Formula & Space group & System & Theory & Remark & Result \\
\hline
Pd1 Ta2 & P4/nmm, No. 129 & neutral V$_{Ta}$ (next to 1 Pd and 13 Ta), 24-atom simulation cell & DFT-HSE06 & - & mean density of states in a window of roughly ±0.4 eV centred on E$_F$ 0.608 states/eV per atom \\
C1 In1 Ti1 V1 & P$\bar{3}$m1, No. 164 & Zn$_{In}$, 1 out of 8 & DFT-r2SCAN & - & substitutional energy 0.2 eV \\
Zn4Ge4Te3Se & P3m1 & - & vdW-DF3-opt2 & - & mean density of states in a window of roughly ±0.4 eV centred on E$_F$ 0.373 states/eV per atom \\
Hf4 Pd1 Rh1 & Cmmm, No. 65 & - & PET-MAD-S 1.6 (machine-learned potential) & - & formation enthalpy -0.6 eV per atom \\
Al3 Pt2 Sr2 & C2/m, No. 12 & - & DFT-r2SCAN & - & bulk modulus B 75 GPa \\
Ag3 Hf2 Ni1 & P4mm, No. 99 & (110) surface plane, 7.2 Å thin film & DFT-PBEsol & - & mean density of states in a window of roughly ±0.2 eV centred on E$_F$ 0.656 states/eV per atom; maximum site-projected spin moment 0.000 Bohr magnetons \\
Ga4PAsSb2 & R3m & neutral P vacancy, 32-atom cell & DFT-r2SCAN & doubtful: a label or description may not fit the structure that was computed & mean density of states in a window of roughly ±0.4 eV centred on E$_F$ 0.204 states/eV per atom \\
VFe2Pd6 & Fmmm & (010) surface, 11.2 Å film & DFT-r2SCAN & doubtful & nearest-neighbor distance averaged over all atoms 2.615 angstrom; film thickness (nucleus to nucleus) 9.172 angstrom; shortest interatomic distance 2.600 angstrom \\
F6 Pd1 Ru1 & R$\bar{3}$, No. 148 & - & DFT-PBEsol & - & wavenumber of the lowest-lying optical phonon at the Brillouin zone centre (negative if imaginary) 131.9 cm⁻¹ \\
Al8 C16 Sb1 Ti23 & P3m1, No. 156 & - & DFT-HSE06 & - & mean density of states in a window of roughly ±0.4 eV centred on E$_F$ 0.249 states/eV per atom \\
Sr6Si2SO & C2/m & - & MACE-MPA-0 (machine-learned potential) & - & formation enthalpy -1.1 eV per atom \\
Pt5Cu4 & I4/mmm & - & MEAM (force field) & - & V/N 14 Å³ per atom \\